First-principles data

Cs2Ag2BaCl6 (C2/m, monoclinic)
functional: r2SCAN+rVV10
closest Ag–Cl contact distance: 2.44 angstrom
closest Ba–Cl contact distance: 3.01 angstrom
closest Cs–Cl contact distance: 3.44 angstrom